Calculated properties

trigonal TiSiC₂ in P3m1, trigonal, P3m1 order with 38% unlike pairs; DFT-PBEsol; ΔHf: -0.1 eV per atom
tetragonal sodium rhenate(VII) in I4₁/a, tetragonal, +3.6% biaxial strain in the (001) plane; r2SCAN+rVV10; calculated Eg^dir: 3.977 eV